We ran DFT (PBEsol) on interstitial H at the Σ3 (112)[1-10] symmetric tilt grain boundary in CsCl-type IrAl (one solute atom per 0.88 nm²) (remark: not checked against measurements) and found that its segregation energy of the most favorable segregation site, with respect to an interstitial site in bulk IrAl (negative for binding) is -0.97 eV.